DFT results

compound	space group	functional	R at λ = 450 nm [%]	R at λ = 550 nm [%]	R at λ = 633 nm [%]	R at λ = 650 nm [%]
Pt3PdCa2Sb4	P-4m2	r²SCAN	37	42	56	58